[transition-state theory on optB88-vdW//r2SCAN+rVV10 (no better than guessing on published processes)] bare Ru(0001) versus methylated amorphous SiO₂ (SiOCH model) with 2.8 Si-CH₃ per nm² and 1.4 OH per nm², initial uptake of (1-ethyl-1,4-cyclohexadiene)(ethylbenzene)ruthenium after the inhibitor bis(dimethylamino)dimethylsilane (100 Pa; a full layer wherever it stays), 10 Pa precursor partial pressure (remark: r2SCAN+rVV10 missed its lab check on sticking probabilities; first steps on ideal surfaces, not a film's selectivity; one patch of a glass that a learned potential made; the slab may have a lower form; this approach missed its lab check on selectivity; uptake on Ru(0001) is rough; uptake on SiOCH may be too low): log10 of the uptake rate ratio of Ru(0001) to SiOCH at 150 °C = -10.0